Pb3MgS4 (P4/mmm)
functional: HSE06
unit cell dimension a: 4.136 Å
unit cell dimension c: 11.58 Å
mass density: 6.490 g/cm³
average nearest-neighbor distance: 2.728 Å
minimum first-shell distance around Mg: 2.574 Å
distance from magnesium to the furthest atom in its first coordination sphere: 2.925 Å